Computed values

Task: estimate the r2SCAN meta-GGA result for the (010) facet of orthorhombic dimanganese boride (Fddd, orthorhombic) (Mn termination above Mn₂B₂).
Answer: shift of the outer Mn atoms toward the vacuum, relative to the slab midplane 0.05 Å